{"compound": "PbZrF₆", "space_group": "Cmme", "method": "HLE16", "remark": "doubtful", "mh* (harmonic average over directions) [m_e]": 1.137}
{"compound": "ZrTiMn2Co2", "space_group": "P-4m2", "method": "DFT-LDA", "calculated energy band gap [eV]": 0.00}
{"compound": "Pd₅PtC₂", "space_group": "C2", "method": "DFT (PBEsol)", "volume per atom [Å^3/atom]": 12.9}
{"compound": "NiAg2CuIn2", "space_group": "P3m1", "method": "r2SCAN meta-GGA", "a [Å]": 4.510, "lattice constant c [Å]": 5.618, "density [g cm⁻³]": 9.525, "mean nearest-neighbor separation [Å]": 2.688}
{"compound": "Ba₂TaGeO₆", "space_group": "P4/mmm", "system": "constrained to the Ba₂TaSnO₆ lattice", "method": "MACE-MPA-0 (machine-learned potential)", "Voigt–Reuss–Hill shear modulus [GPa]": 58.80, "E_Hill [GPa]": 147.4, "second-order elastic constant C11 [GPa]": 186.0, "second-order elastic constant C12 [GPa]": 67.13, "second-order elastic constant C13 [GPa]": 69.19, "second-order elastic constant C33 [GPa]": 127.5}
{"compound": "Mg₂SnS₄", "space_group": "I-42m", "method": "BLYP+D3(BJ)", "bulk modulus B0 [GPa]": 35}
{"compound": "Mg₃La₃NiPd₂", "space_group": "P-62m", "method": "r2SCAN meta-GGA", "density of electronic states g(E) within roughly 0.2 eV on either side of the Fermi level [states/eV per atom]": 0.741}
{"compound": "chalcopyrite MgSiP2", "space_group": "I-42d", "system": "+0.5% uniaxial strain along [100]", "method": "DFT (PBEsol)", "calculated smallest valence-to-conduction band gap at the same k-point [eV]": 1.123, "lab value": "unstrained MgSiP2 (chalcopyrite, I-42d): band gap 2.03 eV (298 K, pseudodirect, E perpendicular to c, photoconductivity)"}